{"formula": "O₂Si≡Si• centre near the SiO2/Si(111) interface", "case": "1.4 Å into the amorphous SiO2 from interface 1, total charge 0, reaction: Si• + HCl → Si-Cl + H", "xc": "HSE06", "remark": "one path at one site in one model; the released atom ends up bonded, not free; an end point may not be fully relaxed; more than one step, with one saddle converged; the path dips below its start; not checked against measurements", "Ea,fwd [eV]": 0.24}
{"formula": "Zn-doped Σ13 (510)[001] symmetric tilt grain boundary of bcc Mo", "case": "substituting for Mo, 3.95 solute atoms per nm²", "xc": "LAK + Landauer transport", "remark": "the same calculation in r2SCAN missed its lab check on pure metals' clean boundaries; the solute changed the boundary's structure; may not be converged", "solute contribution to the specific grain boundary resistance [fΩ m²]": 0.302, "resistance-area product [fΩ m²]": 0.927, "1 − T̄ (T̄ = mean electron transmission probability) [%]": 52.6, "conductance per area from the Landauer formula [×10¹⁵ S/m²]": 0.5668}
{"formula": "homogeneous gas-phase protolytic reaction between SiHCl2OH and H2O producing SiHCl(OH)2 and HCl", "xc": "ωB97X-D3(BJ)", "S(products) − S(reactants) at 298 K and 1 bar [J/(mol K)]": 1.6, "ΔZPVE from reactants to products [kJ mol⁻¹]": -5.6}
{"formula": "amorphous In-Ga oxide (In:Ga = 1:2)", "case": "O atom (bonded to 1 In and 2 Ga; 3.57 Å from the defect) at interstitial H (charge +1; as a hydroxyl; nearest metals Ga at 2.4 Å, Ga at 2.5 Å, In at 2.5 Å, Ga at 2.6 Å and In at 2.8 Å)", "xc": "HSE06 on r2SCAN geometries", "remark": "such values missed their lab check; a learned potential made the glass", "nuclear quadrupole coupling constant C_Q of ¹⁷O [MHz]": 5.61}
{"formula": "decomposition of HCHO* into HCO* and H* over Ru(0001) with MeCp preadsorbed at 1.9 × 10¹⁴ cm⁻²", "case": "1.59 nm² cell", "xc": "optB88-vdW//rev-vdW-DF2", "remark": "not checked against measurements; an adsorbed state may be short-lived", "reaction energy with each species adsorbed separately [eV]": -0.52}
{"formula": "amorphous ternary oxide containing indium and zinc in a mole ratio of 1 to 1", "case": "O atom (bonded to 1 In and 2 Zn; 3.25 Å from the defect) at interstitial H (charge -1; as a hydroxyl; nearest metals Zn at 2.5 Å, Zn at 2.5 Å, In at 2.6 Å, In at 2.9 Å and In at 3.1 Å)", "xc": "r2SCAN", "remark": "such values missed their lab check; a learned potential made the glass; it may ionize in a larger cell; metals trap two of the electrons, and in HSE06 such forms are almost never as stable as charge +1; includes a lasting rearrangement of the glass", "nuclear quadrupole coupling constant C_Q of ¹⁷O [MHz]": 5.20, "EFG tensor asymmetry": 0.52}
{"formula": "PH3 adsorbed on Al-terminated Ni2Al3(10-11)", "xc": "RPBE//rev-vdW-DF2", "remark": "the same calculation in rev-vdW-DF2 missed its lab check on binding energies", "harmonic Gibbs free energy of adsorption at 10 Pa and 200 °C [eV]": 0.74, "harmonic Gibbs free energy of adsorption at 10 Pa and 300 °C [eV]": 0.96, "harmonic Gibbs free energy of adsorption at 10 Pa and 400 °C [eV]": 1.17}
{"formula": "amorphous In-Ga-Zn oxide (In:Ga:Zn = 5:1:3)", "case": "In atom (bonded to 5 O at 2.04 to 2.38 Å), defect-free, quenched sample 5", "xc": "r2SCAN", "remark": "such values missed their lab check, which had only other elements; a learned potential made the glass", "indium-115 quadrupolar coupling C_Q [MHz]": 192, "EFG tensor asymmetry": 0.82}